Task: estimate the r²SCAN on r²SCAN+rVV10 geometries result for the adsorbed product of the step SiH4 → SiH3* + H* on clean Pt(111) (areal coverage of 0.94 per square nanometer) (remark: the program warned about the relaxation's electronic state; the product may have lower forms).
Answer: work function (WF) of the surface with the adsorbed species 5.67 eV

Task: estimate the r²SCAN on r²SCAN+rVV10 geometries result for intact adsorbed Mo(C6H6)2 on clean Mo(110) (areal coverage of 0.89 per square nanometer) (remark: partly dissociated, with a bond stretched by over 18%).
Answer: work function (WF) of the surface with the adsorbed species 3.45 eV